Calculated properties

- Ru2Rh2NiAl5 (space group P4mm), (110) surface, 4.2 Å film: DFT-HSE06 density of states within about 0.2 eV of the Fermi level 0.447 states/eV per atom
- MgHg4SeTe4 (space group Imm2), (010) surface, 6.8 Å film: DFT-HSE06 ionization potential 5.28 eV
- CaGa2Sn (space group Pnma), (001) surface, 11.3 Å film: PET-OMAD-S (machine-learned potential) surface energy 0.48 J/m2
- W3CrB4 (space group Imm2, no. 44), (010) facet, 7.7 Å thin film: DFT-r2SCAN (remark: doubtful) mean distance to the nearest neighbour 2.031 Å, distance between the film's outermost nuclei 6.326 Å, shortest distance between two atoms 1.759 Å
- RuIr (space group Pmma, no. 51): DFT-HSE06 density of states within about 0.2 eV of the Fermi level 0.720 states/eV per atom, mean Fermi velocity 6.150 10⁵ m/s
- Ca2CoCuO4 (space group Cmmm, no. 65): PET-OMat-S (machine-learned potential) bulk modulus 112 GPa
- CaNiSiGe2 (space group I4mm): vdW-DF-cx density of states within about 0.2 eV of the Fermi level 0.326 states/eV per atom
- Mo7Ag (space group P4/mmm, no. 123), neutral Mo monovacancy (site 2 of 3), Mo-rich limit, 32-atom supercell: DFT-HSE06 (remark: doubtful: it includes the strain energy of another functional's geometry) formation energy 3.45 eV
- Ca2PtPd (space group Fm-3m, no. 225), (110) facet, 4.9 Å thin film: HSEsol work function 3.03 eV
- Pb2SeO4F2 (space group C2/c, no. 15), (001) facet, 8.3 Å thin film: DFT-PBEsol surface energy 0.29 J/m2
- Cu2CdSiSe3Te (space group Cm, no. 8), (010) facet, 8.2 Å thin film: DFT-PBEsol ionization potential 5.40 eV
- 2H-silicon carbide, S atom occupying a C lattice site, 1 in every 18 substituted: HLE16 (remark: doubtful) refractive index at 193 nm 3.953